Computed values

α-cristobalite SiO2(101) surface with 4.9 single silanol groups per nm², band of the Si-O stretch of O bonded to Hf and Si (one mode per cell) at the reacting site after the step O-H* + Hf(MeCp)2Me(OMe) → O-Hf(MeCp)2Me* + MeOH, supercell cross-section 1.6 nm²
functional: r2SCAN+rVV10
remark: not checked against measurements; the product may have lower forms
IR intensity per cell with the field normal to the surface: 320 km/mol

Si(100)-(2×1) with the dangling bond of each dimer atom saturated by H, band of the symmetric C-H stretch of CH3 bonded to C (4 modes per cell) at the reacting site after the step Si-H* + Ir(acac)3 → Si-Ir(acac)2* + Hacac, supercell cross-section 1.2 nm²
functional: rev-vdW-DF2
remark: not checked against measurements; the product may have lower forms
IR intensity per cell with the field normal to the surface: 4.4 km/mol

monoclinic HfO2(001) after amination, bearing bridging NH2 at 3.8 nm⁻² and bridging OH at 3.8 nm⁻², band of the Mo-N stretch of NH bonded to two Hf and Mo (mixed with the skeletal bend at Hf bonded to N and five O; one mode per cell) at the reacting site after the step N-H* + MoO2Cl2 → N-MoO2Cl* + HCl, supercell cross-section 1.1 nm²
functional: r2SCAN+rVV10
remark: not checked against measurements; the product may have lower forms
IR intensity per cell with the field normal to the surface: 38 km/mol

β-phase Si3N4 (0001) surface with areal densities of 6.0 NH2/nm² and 6.0 NH/nm², band of the bend of CH bonded to two C (the 5th highest in wavenumber of 9 such; 2 modes per cell) at the reacting site after the step N-H* + SiPh(OMe)3 → N-SiPh(OMe)2* + MeOH, supercell cross-section 1.5 nm²
functional: r2SCAN+rVV10
remark: not checked against measurements; the product may have lower forms
IR intensity per cell with the field normal to the surface: 0.4 km/mol

pristine Ir(111), band of the Ir-H stretch of IrH bonded to 9 Ir and Si (one mode per cell) at the reacting site before the step SiH3* → SiH2* + H* (earlier: SiH4 dissociates at its bond to H), supercell cross-section 1.0 nm²
functional: rev-vdW-DF2
remark: not checked against measurements; one H had left the Si atom beforehand, which the equation doesn't show
IR intensity per cell with the field normal to the surface: 0.2 km/mol

Ru(0001), with a quarter layer of O in hcp hollows (2×2), band of the Ru-C stretch of CH3 bonded to Ru (one mode per cell) at the reacting site after the step Pt(MeCp)Me3 → Pt(MeCp)Me2* + Me*, 1.0 nm² cell
functional: r2SCAN+rVV10
remark: not checked against measurements; the product may have lower forms
IR intensity per cell with the field normal to the surface: 0.6 km/mol

amorphous InGaZnO4 with 6.9 OH per nm², band of the bend of OH bonded to Ga (one mode per cell) at the reacting site after the step O-SiH3* + H2O → O-SiH2(OH)* + H2 (earlier: SiH3(NiPr2) binds at O-H and loses NiPr2 as HNiPr2), 1.2 nm² cell
functional: rev-vdW-DF2
remark: not checked against measurements; one small patch, and a learned potential made the glass; the product may have lower forms
IR intensity per cell with the field normal to the surface: 8.7 km/mol